Computed values

formula, space group, method, bulk modulus B [GPa], experimental value
MgSiO₃, R32, DFT-PBEsol, 212, "MgSiO3 (perovskite, Pnma): bulk modulus 260 GPa (isothermal, approximate value)"